Calculated properties

With DFT (LDA), we obtain for Pd3CoFe3 (Cm) a density of electronic states g(E) within roughly 0.2 eV on either side of the Fermi level of 0.922 states/eV per atom, an electron spin polarization in an energy window around E_F of -69.33 % and a largest local magnetic moment (spin contribution) of 2.801 μ_B.
With EAM (force field), we obtain for PdCoPt (P3m1) a frequency of the lowest Γ-point optical mode (negative values denote imaginary frequencies) of 75.40 1/cm.